Hf1 Mo1 O8 Ti1 Zr1 [P222, no. 16], [010] axis strained by +1.6%, remaining dimensions unchanged by sX-LDA → computed E_g 2.1 eV